Simulation summary

r2SCAN on HSE06 geometries predicts that Sn on As's site in zinc-blende GaAs (space group F-43m) (charge 0, spin 1/2, about C1 symmetry, nucleus: As with 4 Ga at 2.43 to 2.46 Å, 4.09 Å from the atom with the most spin) (remark: probably depends on the cell's size; sensitive to the k-mesh) has a quadrupole coupling eQVzz/h of ⁷⁵As of 8.57 MHz and a net spin on the atom (in its Voronoi cell) of 0.025 electrons.